Calculated properties

When rock-salt strontium telluride (-1.6% equibiaxial strain in (001)) is calculated with GGA-PBEsol, the wavenumber of the lowest-lying optical phonon at the Brillouin zone centre (negative if imaginary) is 114.7 1/cm.